Relaxed structures from a DFT study of the reaction SiH2Cl* → SiHCl* + H* (decomposition of an adsorbed fragment; the group's H moves to a surface Si atom that is three or more bonds from its site, and its Si atom bonds to a surface Si atom that is two bonds from its site) at the two atoms of one dimer (Si-SiH2Cl and Si-Cl) on otherwise clean Si(001)-2×1, with one P atom in the nearest like top site that isn't bonded to the site

They can include metastable forms and reference structures, such as a clean host or a free molecule. Learned potentials proposed many of the starting structures, and made any amorphous part.

A slab (Cl2H34PSi112, net moment 1 μB), relaxed in r2SCAN+rVV10 with the first 64 atoms held:
149
Lattice="15.3748 0 0 0 15.3748 0 0 0 25" pbc="T T F"
H 1.922 0.789 6
H 5.766 0.789 6
H 9.609 0.789 6
H 13.453 0.789 6
H 1.922 3.055 6
H 5.766 3.055 6
H 9.609 3.055 6
H 13.453 3.055 6
H 1.922 4.633 6
H 5.766 4.633 6
H 9.609 4.633 6
H 13.453 4.633 6
H 1.922 6.899 6
H 5.766 6.899 6
H 9.609 6.899 6
H 13.453 6.899 6
H 1.922 8.476 6
H 5.766 8.476 6
H 9.609 8.476 6
H 13.453 8.476 6
H 1.922 10.742 6
H 5.766 10.742 6
H 9.609 10.742 6
H 13.453 10.742 6
H 1.922 12.32 6
H 5.766 12.32 6
H 9.609 12.32 6
H 13.453 12.32 6
H 1.922 14.586 6
H 5.766 14.586 6
H 9.609 14.586 6
H 13.453 14.586 6
Si 1.922 1.922 6.968
Si 5.766 1.922 6.968
Si 9.609 1.922 6.968
Si 13.453 1.922 6.968
Si 1.922 5.766 6.968
Si 5.766 5.766 6.968
Si 9.609 5.766 6.968
Si 13.453 5.766 6.968
Si 1.922 9.609 6.968
Si 5.766 9.609 6.968
Si 9.609 9.609 6.968
Si 13.453 9.609 6.968
Si 1.922 13.453 6.968
Si 5.766 13.453 6.968
Si 9.609 13.453 6.968
Si 13.453 13.453 6.968
Si 0 1.922 8.327
Si 3.844 1.922 8.327
Si 7.687 1.922 8.327
Si 11.531 1.922 8.327
Si 0 5.766 8.327
Si 3.844 5.766 8.327
Si 7.687 5.766 8.327
Si 11.531 5.766 8.327
Si 0 9.609 8.327
Si 3.844 9.609 8.327
Si 7.687 9.609 8.327
Si 11.531 9.609 8.327
Si 0 13.453 8.327
Si 3.844 13.453 8.327
Si 7.687 13.453 8.327
Si 11.531 13.453 8.327
Si 3.866 0.004 9.697
Si 7.635 0.004 9.699
Si 11.536 0.005 9.701
Si 15.313 0.001 9.687
Si 3.886 3.837 9.665
Si 7.658 3.842 9.664
Si 11.615 3.834 9.658
Si 15.368 3.842 9.678
Si 3.86 7.691 9.68
Si 7.634 7.689 9.674
Si 11.581 7.699 9.664
Si 15.33 7.69 9.678
Si 3.899 11.529 9.691
Si 7.67 11.53 9.702
Si 11.555 11.524 9.716
Si 15.342 11.531 9.693
Si 1.95 3.84 10.948
Si 9.647 3.819 10.872
Si 9.613 7.739 10.893
Si 1.939 11.532 10.947
Si 9.576 0.004 10.994
Si 1.902 7.689 10.95
Si 9.601 11.517 11.025
Si 1.893 15.372 10.95
Si 5.768 3.816 11.099
Si 13.491 3.837 11.124
Si 5.743 7.701 11.124
Si 13.448 7.704 11.13
Si 13.422 15.369 11.148
Si 5.751 0 11.165
Si 5.79 11.533 11.155
Si 13.459 11.53 11.16
Si 9.735 5.773 12.077
Si 1.921 1.92 12.273
Si 9.593 1.97 12.276
Si 1.944 5.764 12.269
Si 1.906 9.612 12.274
Si 9.577 9.565 12.341
Si 1.912 13.451 12.277
Si 9.583 13.462 12.341
Si 13.466 1.929 12.543
Si 5.725 5.741 12.463
Si 13.515 5.764 12.505
Si 5.756 1.943 12.569
Si 5.743 9.601 12.565
Si 13.436 9.604 12.569
Si 5.758 13.451 12.575
Si 13.439 13.457 12.571
Si 7.881 5.766 13.424
Si 11.457 5.786 13.667
Si 0.11 1.812 13.812
Si 7.809 1.881 13.813
Si 3.727 2.026 13.812
Si 11.415 1.956 13.768
Si 3.754 5.655 13.812
Si 0.134 5.87 13.802
Si 0.097 9.502 13.809
Si 3.717 9.724 13.804
Si 11.394 9.656 13.822
Si 3.723 13.343 13.808
Si 11.416 13.365 13.845
Si 0.099 13.557 13.808
Si 7.738 9.523 13.875
Si 7.767 13.569 13.852
Si 0.997 3.838 14.536
Si 2.862 7.688 14.527
Si 0.973 11.529 14.546
Si 2.854 15.37 14.546
Si 10.535 15.366 14.639
Si 8.625 11.542 14.668
P 8.406 4.015 14.831
Si 10.745 3.921 14.898
Si 10.837 7.653 14.93
Si 8.442 7.472 14.953
Si 10.879 11.505 15.22
Si 8.29 0.064 15.267
Si 3.221 3.842 15.27
Si 0.642 7.684 15.26
Si 3.199 11.533 15.271
Si 0.628 15.37 15.267
H 6.232 5.549 16.285
Si 7.714 5.672 16.334
H 11.066 3.968 16.35
Cl 11.579 7.512 16.867
Cl 8.339 5.386 18.264

A slab (Cl2H34PSi112, net moment 1 μB), relaxed in r2SCAN+rVV10 with the first 64 atoms held:
149
Lattice="15.3748 0 0 0 15.3748 0 0 0 25" pbc="T T F"
H 1.922 0.789 6
H 5.766 0.789 6
H 9.609 0.789 6
H 13.453 0.789 6
H 1.922 3.055 6
H 5.766 3.055 6
H 9.609 3.055 6
H 13.453 3.055 6
H 1.922 4.633 6
H 5.766 4.633 6
H 9.609 4.633 6
H 13.453 4.633 6
H 1.922 6.899 6
H 5.766 6.899 6
H 9.609 6.899 6
H 13.453 6.899 6
H 1.922 8.476 6
H 5.766 8.476 6
H 9.609 8.476 6
H 13.453 8.476 6
H 1.922 10.742 6
H 5.766 10.742 6
H 9.609 10.742 6
H 13.453 10.742 6
H 1.922 12.32 6
H 5.766 12.32 6
H 9.609 12.32 6
H 13.453 12.32 6
H 1.922 14.586 6
H 5.766 14.586 6
H 9.609 14.586 6
H 13.453 14.586 6
Si 1.922 1.922 6.968
Si 5.766 1.922 6.968
Si 9.609 1.922 6.968
Si 13.453 1.922 6.968
Si 1.922 5.766 6.968
Si 5.766 5.766 6.968
Si 9.609 5.766 6.968
Si 13.453 5.766 6.968
Si 1.922 9.609 6.968
Si 5.766 9.609 6.968
Si 9.609 9.609 6.968
Si 13.453 9.609 6.968
Si 1.922 13.453 6.968
Si 5.766 13.453 6.968
Si 9.609 13.453 6.968
Si 13.453 13.453 6.968
Si 0 1.922 8.327
Si 3.844 1.922 8.327
Si 7.687 1.922 8.327
Si 11.531 1.922 8.327
Si 0 5.766 8.327
Si 3.844 5.766 8.327
Si 7.687 5.766 8.327
Si 11.531 5.766 8.327
Si 0 9.609 8.327
Si 3.844 9.609 8.327
Si 7.687 9.609 8.327
Si 11.531 9.609 8.327
Si 0 13.453 8.327
Si 3.844 13.453 8.327
Si 7.687 13.453 8.327
Si 11.531 13.453 8.327
Si 3.869 0.004 9.697
Si 7.636 0.004 9.7
Si 11.532 0.005 9.702
Si 15.31 0 9.684
Si 3.889 3.837 9.667
Si 7.657 3.842 9.664
Si 11.614 3.834 9.657
Si 15.369 3.841 9.678
Si 3.863 7.69 9.682
Si 7.635 7.689 9.675
Si 11.579 7.7 9.662
Si 15.33 7.69 9.676
Si 3.902 11.529 9.69
Si 7.671 11.53 9.703
Si 11.553 11.524 9.717
Si 15.342 11.531 9.693
Si 1.952 3.839 10.947
Si 9.645 3.817 10.869
Si 1.902 7.688 10.946
Si 9.613 7.741 10.894
Si 1.941 11.53 10.945
Si 1.891 15.37 10.944
Si 9.574 0.004 11
Si 9.6 11.52 11.03
Si 5.771 3.818 11.105
Si 13.491 3.836 11.121
Si 5.746 7.699 11.131
Si 13.447 7.707 11.124
Si 13.419 15.367 11.143
Si 5.753 0.001 11.169
Si 5.792 11.532 11.158
Si 13.46 11.532 11.157
Si 9.726 5.771 12.07
Si 1.918 1.916 12.27
Si 9.591 1.974 12.279
Si 1.944 5.763 12.268
Si 1.907 9.609 12.272
Si 9.577 9.566 12.344
Si 1.912 13.45 12.275
Si 9.583 13.464 12.349
Si 13.46 1.925 12.536
Si 5.732 5.74 12.476
Si 13.512 5.767 12.495
Si 5.761 1.946 12.576
Si 5.749 9.601 12.571
Si 13.437 9.606 12.564
Si 5.763 13.45 12.579
Si 13.435 13.458 12.57
Si 7.89 5.77 13.439
Si 11.456 5.788 13.653
Si 0.1 1.801 13.804
Si 7.815 1.879 13.824
Si 3.724 2.022 13.811
Si 11.414 1.953 13.765
Si 3.751 5.652 13.815
Si 0.126 5.876 13.794
Si 0.095 9.499 13.808
Si 3.719 9.72 13.805
Si 11.398 9.666 13.818
Si 3.725 13.34 13.808
Si 11.416 13.368 13.849
Si 0.096 13.557 13.807
Si 7.745 9.538 13.883
Si 7.77 13.565 13.858
Si 0.977 3.834 14.517
Si 2.86 7.684 14.534
Si 0.974 11.528 14.545
Si 2.85 15.366 14.547
Si 8.62 11.547 14.698
Si 10.545 15.368 14.655
Si 10.756 3.925 14.887
P 8.416 4.033 14.859
Si 8.452 7.479 14.95
Si 10.845 7.658 14.912
Si 10.887 11.508 15.227
Si 8.294 0.063 15.27
Si 3.188 3.837 15.257
Si 0.636 7.682 15.262
Si 3.199 11.529 15.271
Si 0.623 15.368 15.268
H 11.091 3.978 16.338
Si 7.953 5.701 16.463
Cl 5.953 5.589 16.923
Cl 11.584 7.502 16.855
H 8.716 5.466 17.715

A slab (Cl2H34PSi112, net moment 1 μB), relaxed in r2SCAN+rVV10 with the first 64 atoms held:
149
Lattice="15.3748 0 0 0 15.3748 0 0 0 25" pbc="T T F"
H 1.922 0.789 6
H 5.766 0.789 6
H 9.609 0.789 6
H 13.453 0.789 6
H 1.922 3.055 6
H 5.766 3.055 6
H 9.609 3.055 6
H 13.453 3.055 6
H 1.922 4.633 6
H 5.766 4.633 6
H 9.609 4.633 6
H 13.453 4.633 6
H 1.922 6.899 6
H 5.766 6.899 6
H 9.609 6.899 6
H 13.453 6.899 6
H 1.922 8.476 6
H 5.766 8.476 6
H 9.609 8.476 6
H 13.453 8.476 6
H 1.922 10.742 6
H 5.766 10.742 6
H 9.609 10.742 6
H 13.453 10.742 6
H 1.922 12.32 6
H 5.766 12.32 6
H 9.609 12.32 6
H 13.453 12.32 6
H 1.922 14.586 6
H 5.766 14.586 6
H 9.609 14.586 6
H 13.453 14.586 6
Si 1.922 1.922 6.968
Si 5.766 1.922 6.968
Si 9.609 1.922 6.968
Si 13.453 1.922 6.968
Si 1.922 5.766 6.968
Si 5.766 5.766 6.968
Si 9.609 5.766 6.968
Si 13.453 5.766 6.968
Si 1.922 9.609 6.968
Si 5.766 9.609 6.968
Si 9.609 9.609 6.968
Si 13.453 9.609 6.968
Si 1.922 13.453 6.968
Si 5.766 13.453 6.968
Si 9.609 13.453 6.968
Si 13.453 13.453 6.968
Si 0 1.922 8.327
Si 3.844 1.922 8.327
Si 7.687 1.922 8.327
Si 11.531 1.922 8.327
Si 0 5.766 8.327
Si 3.844 5.766 8.327
Si 7.687 5.766 8.327
Si 11.531 5.766 8.327
Si 0 9.609 8.327
Si 3.844 9.609 8.327
Si 7.687 9.609 8.327
Si 11.531 9.609 8.327
Si 0 13.453 8.327
Si 3.844 13.453 8.327
Si 7.687 13.453 8.327
Si 11.531 13.453 8.327
Si 3.876 -0.001 9.702
Si 15.309 0.001 9.682
Si 3.901 3.846 9.684
Si 7.661 3.847 9.687
Si 15.35 3.844 9.69
Si 11.568 3.853 9.695
Si 3.868 7.678 9.682
Si 7.638 7.684 9.68
Si 11.579 7.675 9.662
Si 15.33 7.684 9.676
Si 3.896 11.539 9.671
Si 7.662 11.535 9.674
Si 11.6 11.542 9.67
Si 15.361 11.535 9.683
Si 7.634 15.371 9.702
Si 11.524 15.367 9.705
Si 1.891 0.005 10.938
Si 1.947 3.846 10.945
Si 1.903 7.688 10.942
Si 9.62 7.664 10.9
Si 1.951 11.536 10.942
Si 9.639 11.562 10.906
Si 9.609 3.871 10.971
Si 9.567 15.344 11.012
Si 13.416 0.001 11.14
Si 5.784 3.846 11.147
Si 13.463 3.846 11.144
Si 5.746 7.664 11.134
Si 13.447 7.677 11.123
Si 13.482 11.537 11.131
Si 5.775 11.55 11.118
Si 5.759 15.372 11.183
Si 9.697 9.609 12.122
Si 1.917 1.923 12.27
Si 9.574 1.936 12.27
Si 1.918 5.769 12.274
Si 9.575 5.806 12.297
Si 1.94 9.613 12.266
Si 9.541 13.4 12.347
Si 1.908 13.46 12.266
Si 5.74 9.613 12.472
Si 13.495 9.602 12.511
Si 13.445 13.454 12.549
Si 5.772 1.943 12.579
Si 13.45 1.925 12.552
Si 5.771 5.754 12.581
Si 13.451 5.766 12.553
Si 5.77 13.433 12.592
Si 7.855 9.584 13.49
Si 11.448 9.612 13.687
Si 0.102 1.816 13.807
Si 3.73 2.035 13.812
Si 7.826 1.961 13.81
Si 11.4 1.96 13.784
Si 3.732 5.656 13.811
Si 11.396 5.78 13.776
Si 0.104 5.882 13.812
Si 0.122 9.497 13.792
Si 3.756 9.721 13.8
Si 3.72 13.348 13.802
Si 11.41 13.377 13.806
Si 0.094 13.571 13.804
Si 7.805 5.748 13.86
Si 7.766 13.42 13.934
Si 2.846 0.004 14.543
Si 0.98 3.849 14.543
Si 2.867 7.695 14.537
Si 0.979 11.537 14.518
Si 10.465 15.358 14.575
Si 10.607 3.87 14.906
Si 10.794 7.738 14.924
Si 8.397 7.831 14.972
Si 8.377 11.307 15.006
Si 10.778 11.44 14.991
P 8.305 3.852 15.086
Si 8.262 0.035 15.166
Si 3.192 11.533 15.247
Si 0.619 0.004 15.27
Si 3.2 3.846 15.271
Si 0.641 7.697 15.269
H 11.349 11.405 16.368
Si 7.827 9.538 16.578
Cl 11.563 7.805 16.86
Cl 5.777 9.47 16.899
H 8.444 9.532 17.932

A slab (Cl2H34PSi112, net moment 1 μB), relaxed in r2SCAN+rVV10 with the first 64 atoms held:
149
Lattice="15.3748 0 0 0 15.3748 0 0 0 25" pbc="T T F"
H 1.922 0.789 6
H 5.766 0.789 6
H 9.609 0.789 6
H 13.453 0.789 6
H 1.922 3.055 6
H 5.766 3.055 6
H 9.609 3.055 6
H 13.453 3.055 6
H 1.922 4.633 6
H 5.766 4.633 6
H 9.609 4.633 6
H 13.453 4.633 6
H 1.922 6.899 6
H 5.766 6.899 6
H 9.609 6.899 6
H 13.453 6.899 6
H 1.922 8.476 6
H 5.766 8.476 6
H 9.609 8.476 6
H 13.453 8.476 6
H 1.922 10.742 6
H 5.766 10.742 6
H 9.609 10.742 6
H 13.453 10.742 6
H 1.922 12.32 6
H 5.766 12.32 6
H 9.609 12.32 6
H 13.453 12.32 6
H 1.922 14.586 6
H 5.766 14.586 6
H 9.609 14.586 6
H 13.453 14.586 6
Si 1.922 1.922 6.968
Si 5.766 1.922 6.968
Si 9.609 1.922 6.968
Si 13.453 1.922 6.968
Si 1.922 5.766 6.968
Si 5.766 5.766 6.968
Si 9.609 5.766 6.968
Si 13.453 5.766 6.968
Si 1.922 9.609 6.968
Si 5.766 9.609 6.968
Si 9.609 9.609 6.968
Si 13.453 9.609 6.968
Si 1.922 13.453 6.968
Si 5.766 13.453 6.968
Si 9.609 13.453 6.968
Si 13.453 13.453 6.968
Si 0 1.922 8.327
Si 3.844 1.922 8.327
Si 7.687 1.922 8.327
Si 11.531 1.922 8.327
Si 0 5.766 8.327
Si 3.844 5.766 8.327
Si 7.687 5.766 8.327
Si 11.531 5.766 8.327
Si 0 9.609 8.327
Si 3.844 9.609 8.327
Si 7.687 9.609 8.327
Si 11.531 9.609 8.327
Si 0 13.453 8.327
Si 3.844 13.453 8.327
Si 7.687 13.453 8.327
Si 11.531 13.453 8.327
Si 3.876 0 9.701
Si 15.311 0 9.683
Si 3.899 3.846 9.683
Si 7.66 3.847 9.686
Si 15.348 3.844 9.69
Si 11.569 3.853 9.695
Si 3.866 7.679 9.682
Si 7.639 7.685 9.68
Si 11.579 7.677 9.664
Si 15.329 7.684 9.677
Si 3.896 11.539 9.67
Si 7.663 11.534 9.675
Si 11.6 11.541 9.671
Si 15.361 11.534 9.684
Si 7.635 15.372 9.702
Si 11.527 15.367 9.705
Si 1.893 0.003 10.941
Si 1.945 3.845 10.944
Si 1.902 7.687 10.943
Si 9.621 7.667 10.903
Si 1.952 11.534 10.942
Si 9.64 11.561 10.909
Si 9.609 3.872 10.968
Si 9.57 15.347 11.008
Si 13.419 0 11.142
Si 5.782 3.844 11.144
Si 13.462 3.848 11.146
Si 5.745 7.662 11.131
Si 13.448 7.679 11.126
Si 13.482 11.536 11.133
Si 5.774 11.552 11.115
Si 5.758 -0.001 11.181
Si 9.702 9.61 12.131
Si 1.916 1.923 12.271
Si 9.573 1.938 12.268
Si 1.915 5.766 12.273
Si 9.572 5.806 12.294
Si 1.941 9.611 12.268
Si 9.545 13.406 12.341
Si 1.912 13.456 12.268
Si 5.739 9.612 12.465
Si 13.496 9.604 12.517
Si 5.772 1.943 12.578
Si 13.449 1.925 12.552
Si 5.767 5.753 12.576
Si 13.446 5.767 12.555
Si 5.769 13.435 12.587
Si 13.448 13.452 12.552
Si 7.85 9.588 13.486
Si 11.449 9.612 13.698
Si 0.1 1.814 13.809
Si 3.729 2.032 13.812
Si 7.825 1.963 13.808
Si 11.399 1.962 13.783
Si 3.729 5.65 13.808
Si 11.389 5.788 13.778
Si 0.1 5.878 13.811
Si 0.125 9.498 13.798
Si 3.76 9.717 13.801
Si 3.725 13.342 13.804
Si 11.413 13.38 13.805
Si 0.101 13.561 13.808
Si 7.8 5.752 13.851
Si 7.766 13.43 13.92
Si 2.848 -0.001 14.542
Si 0.978 3.846 14.545
Si 2.866 7.689 14.534
Si 0.993 11.53 14.537
Si 10.464 15.36 14.573
Si 10.598 3.874 14.897
Si 10.782 7.741 14.937
Si 8.384 7.829 14.976
Si 8.38 11.331 14.989
Si 10.775 11.447 14.994
P 8.297 3.856 15.085
Si 8.26 0.038 15.167
Si 0.622 -0.001 15.268
Si 3.199 3.842 15.272
Si 0.642 7.692 15.266
Si 3.217 11.527 15.263
H 6.118 9.568 16.273
Si 7.604 9.573 16.43
H 11.334 11.417 16.374
Cl 11.568 7.794 16.861
Cl 8.015 9.564 18.453
